Calculated properties

hexagonal Mo3RbS3 in P6_3/m, no. 176 | r2SCAN | net magnetic moment μ: 0.00 μ_B/atom